r2SCAN-D4//ωB97X-D3(BJ) run on gaseous Mo(NH2)4, name: tetraamidomolybdenum (remark: not checked against measurements) finished: vertical ionization energy = 5.58 eV, adiabatic ionization energy (AIE) = 5.50 eV
ωB97M-V//ωB97X-D3(BJ) run on gaseous SiH2(NHtBu), name: (tert-butylamido)dihydridosilicon (remark: not checked against measurements) finished: vertical ionization energy = 7.01 eV, adiabatic ionization energy (AIE) = 6.11 eV, VEA = 0.36 eV, AEA = 1.17 eV, vertical electron detachment energy of the anion = 1.88 eV
PBE0-D3(BJ)//ωB97X-D3(BJ) run on gaseous Pt(O2CH)2, name: bis(formato)platinum (remark: not checked against measurements) finished: vertical ionization energy = 9.42 eV, adiabatic ionization energy (AIE) = 9.25 eV, VEA = 0.28 eV, adiabatic electron affinity including structural rearrangement of the anion = 1.86 eV, VDE (rearranged anion) = 3.68 eV
CCSD(T)//ωB97X-D3(BJ) run on gaseous FeF2(CO), name: carbonyldifluoroiron (remark: not checked against measurements) finished: vertical ionization energy = 9.95 eV, adiabatic ionization energy (AIE) = 9.69 eV, VEA = 0.58 eV, AEA = 1.64 eV, vertical electron detachment energy of the anion = 2.55 eV